Simulation summary

AsBrSr₂ [R3̄m, rhombohedral] | r²SCAN | a 4.552 Å | unit cell dimension c 22.22 Å | ρ 4.124 g/cm3 | average distance from each atom to its closest neighbor 3.144 Å | minimum first-shell distance around Sr 3.064 Å | longest Sr–neighbour distance in the first coordination sphere 3.381 Å
MoTa₄Ti [P1̄, triclinic] | PBEsol | a 3.209 Å | b-axis lattice constant 5.357 Å | unit cell dimension c 6.547 Å | ρ 14.13 g/cm3 | average distance from each atom to its closest neighbor 2.760 Å | average distance between Ti and its 8 nearest neighbours 2.813 Å
1T-VTe2 [P-3m1] | r2SCAN+D3(BJ) | a 3.698 Å | unit cell dimension c 6.490 Å | ρ 6.614 g/cm3 | average distance from each atom to its closest neighbor 2.708 Å | minimum first-shell distance around V 2.708 Å | longest V–neighbour distance in the first coordination sphere 2.708 Å [lab value: a = 3.689, c = 6.405 Å (CdI2 type)]
BaCuSn₃ [I4mm, tetragonal] | r²SCAN | a 4.946 Å | unit cell dimension c 11.01 Å | ρ 6.870 g/cm3 | average distance from each atom to its closest neighbor 2.862 Å | avg. NN distance (Sn) 2.681 Å